Calculated properties

We ran DFT (r2SCAN) on Zn impurity at the Σ9 (114)[1-10] symmetric tilt grain boundary in face-centered cubic Ir (substituting on the most open Ir site, one solute atom per 1.25 nm²) (remark: this method missed its lab check) and found that its solute segregation energy, referenced to a substitutional site in bulk Ir (negative values favour segregation) is -0.42 eV.